Computed values

the Ru-Co-Al compound RuCo4Al5 (No. 65) (biaxially strained by -2.4% in the (001) plane) was studied in r2SCAN, where its longest Ru–neighbour distance in the first coordination sphere equals 2.496 Å and its out-of-plane strain normal to (001) equals 1.825 %.

Ru4Cu (Immm) (+2.4% biaxial strain in the (001) plane) was studied in r2SCAN, where its longest Ru–neighbour distance in the first coordination sphere equals 2.756 Å and its out-of-plane strain normal to (001) equals -1.728 %.

titanium ruthenium silicide (TiRuSi) (No. 62) was studied in r2SCAN, where its longest Ru–neighbour distance in the first coordination sphere equals 2.408 Å.

ruthenium palladium germanide (RuPd3Ge4) (No. 6) (biaxially strained by +1% in the (001) plane) was studied in r2SCAN, where its longest Ru–neighbour distance in the first coordination sphere equals 2.593 Å and its out-of-plane strain normal to (001) equals -0.966 %.

the Mo-Ru-Co compound MoRu6Co (No. 35) (ε_[010] = +0.8%, uniaxial) was studied in r2SCAN, where its longest Ru–neighbour distance in the first coordination sphere equals 2.773 Å and its mean transverse normal strain equals -0.203 %.

the La-Ir-Ru-Zn compound La8IrRuZn6 (No. 65) (under 1 GPa pressure) was studied in r2SCAN, where its longest Ru–neighbour distance in the first coordination sphere equals 3.144 Å and its relative change in volume ΔV/V_0 equals -1.607 %.

Within r2SCAN, the Ta-Cr-Os-Ru compound Ta6CrOsRu4 (No. 71) (under 1.5 GPa pressure) is found to have a longest Ru–neighbour distance in the first coordination sphere of 3.205 Å and a relative change in volume ΔV/V_0 of -0.539 %.

ruthenium gallium boride (Ru3Ga2B2) (No. 65) was studied in r2SCAN, where its longest Ru–neighbour distance in the first coordination sphere equals 2.546 Å.

Ti6Nb3FeRu2 (Cmmm) (-3% uniaxial strain along [100]) was studied in r2SCAN, where its longest Ru–neighbour distance in the first coordination sphere equals 2.696 Å and its mean transverse normal strain equals 1.376 %.

the Ru-Al compound Ru7Al3 (No. 12) (under 2 GPa pressure) was studied in r2SCAN, where its longest Ru–neighbour distance in the first coordination sphere equals 3.098 Å and its relative change in volume ΔV/V_0 equals -0.770 %.

Within r2SCAN+D3(BJ), ruthenium tetraoxide (No. 15) (ε_[100] = +0.75%, uniaxial) is found to have a longest Ru–neighbour distance in the first coordination sphere of 1.689 Å and a mean transverse normal strain of -0.147 %.

MoRu5 (Cmmm) (at 6 GPa) was studied in r2SCAN, where its longest Ru–neighbour distance in the first coordination sphere equals 2.708 Å and its relative change in volume ΔV/V_0 equals -1.772 %.

monostrontium ruthenate (No. 74) (biaxially strained by +1% in the (010) plane) was studied in r2SCAN, where its longest Ru–neighbour distance in the first coordination sphere equals 2.011 Å and its out-of-plane strain normal to (010) equals -0.623 %.

Within r2SCAN, IrRu5 (Cmmm) is found to have a longest Ru–neighbour distance in the first coordination sphere of 2.694 Å.

Within r2SCAN, the Ni-Ru-Co compound NiRu3Co2 (No. 38) (biaxially strained by +4.5% in the (100) plane) is found to have a longest Ru–neighbour distance in the first coordination sphere of 2.836 Å and an out-of-plane strain normal to (100) of -3.245 %.

the Ca-Ru-Co-Sn compound Ca2RuCoSn4 (No. 38) (biaxially strained by +1.5% in the (001) plane) was studied in r2SCAN, where its longest Ru–neighbour distance in the first coordination sphere equals 3.254 Å and its out-of-plane strain normal to (001) equals -1.066 %.